r2SCAN+rVV10 run on hexagonal NbSe₂ (0001)/rhombohedral Bi₂Te₃ (0001) finished: shortest distance across = 3.49 Å, interface dipole = 0.501 eV
r2SCAN+rVV10 run on orthorhombic Cu₃Sn (001)/orthorhombic Sr₂Sn (001) finished: shortest distance across = 2.91 Å, interface dipole = 1.99 eV
r2SCAN+rVV10 run on cubic TmAu (110)/tetragonal PbTiO₃ (210), lattice match 3 finished: shortest distance across = 2.05 Å, interface dipole = -0.0334 eV
r2SCAN+rVV10 run on tetragonal TiAl₃ (001)/cubic GaAs (110) finished: shortest distance across = 2.60 Å, interface dipole = -0.248 eV
r2SCAN+rVV10 run on rhombohedral Sb (0001)/trigonal CaMg₂Bi₂ (0001) finished: shortest distance across = 2.92 Å, interface dipole = 0.250 eV
r2SCAN+rVV10 run on cubic Ca (111)/orthorhombic Sr₂PdO₃ (001) finished: shortest distance across = 2.16 Å, interface dipole = 0.795 eV
r2SCAN+rVV10 run on body-centered tetragonal In (110)/rhombohedral Al₂O₃ (0001) finished: shortest distance across = 2.44 Å, interface dipole = -0.147 eV
r2SCAN+rVV10 run on tetragonal TiAl (110)/trigonal BaMg₂Sb₂ (0001) finished: shortest distance across = 2.66 Å, interface dipole = 0.784 eV
r2SCAN+rVV10 run on Fm-3m Au(111) on P-3m1 La2O2Se(01-11) finished: shortest distance across = 2.53 Å, interface dipole = 1.60 eV
r2SCAN+rVV10 run on CsCl-type HoHg (110)/cubic YNiBi (110) finished: shortest distance across = 2.73 Å, interface dipole = 0.255 eV
r2SCAN+rVV10 run on Fm-3m TiN(100) on P-4m2 CdZnTe2(001) [zincblende (100)], fit 3 finished: shortest distance across = 2.08 Å, interface dipole = -1.25 eV
r2SCAN+rVV10 run on L21 Co₂FeGa (111)/rhombohedral KSmS₂ (0001) finished: shortest distance across = 2.66 Å, interface dipole = 3.93 eV
r2SCAN+rVV10 run on Pm-3n Nb3Te(100) on I-42d MgGeP2(001) finished: shortest distance across = 2.47 Å, interface dipole = -0.599 eV
r2SCAN+rVV10 run on orthorhombic Nb₃B₄ (001)/hexagonal AlN (112̄0), lattice match 2 finished: shortest distance across = 2.24 Å, interface dipole = 0.346 eV
r2SCAN+rVV10 run on α-W (100)/cubic BaO (100), lattice match 2 finished: shortest distance across = 1.94 Å, interface dipole = 3.59 eV
r2SCAN+rVV10 run on face-centered cubic Ag (100)/rhombohedral TlErS₂ (0001), lattice match 2 finished: shortest distance across = 2.83 Å, interface dipole = 0.795 eV